DFT results

| Crystal | Case | Method | Remark | min. Ge-Ge bond distance [Å] | max. Ge-Ge bond distance [Å] | Ge–N bond length to the adsorbate [Å] |
|---|---|---|---|---|---|---|
| Ge(100)-p(2×2) (clean, buckled dimers) | surface Ge atom (bonded to 3 Ge, and to N of the adsorbate; 0.6 Å below the adsorbate-free surface's top heavy atom) beside reacted NF3 (split into F2N (on Ge) and F (on Ge)), adsorbate coverage of 0.78 per nm² | r²SCAN+rVV10 | other products may be lower | 2.45 | 2.51 | 1.98 |